Simulation summary

Q: What does r2SCAN give for orthorhombic sodium hydrogen selenide in Ama2, #40?
A: The enthalpy of formation is -0.70 eV atom⁻¹.
Experimentally, NaHSe (II, R-3m) has a formation enthalpy of -27.8 kcal/mol.

Task: estimate the PBE result for cubic K3Pt4Sn4 in I-43m, #217.
Answer: enthalpy of formation -0.44 eV atom⁻¹

Q: What does PBE give for C15 LaOs2 (non-spin-polarized)?
A: The enthalpy of formation is -0.01 eV atom⁻¹.

Q: What does r2SCAN give for clinopyroxene NaScGe2O6?
A: The enthalpy of formation is -2.43 eV atom⁻¹.